Calculated properties

strontium selenogallate (Cccm), under biaxial strain of +2.4% in the (010) plane, other dimensions fixed by MACE-MPA-0 (machine-learned potential) → strain energy E_s 8.434 meV/atom, average of the two in-plane principal stresses (tension taken as positive) 1.876 GPa